- Ge vacancy near the GeO2/Ge(001) interface, d = 0.1 Å from interface 2 into a-GeO2, first shell 1 Ge / 3 O: DFT-HSE06 (remark: one site in one model; shallow levels aren't counted; includes a wider rearrangement of the stack) single stable charge state over the full range of E_F in the Ge gap 0.00 e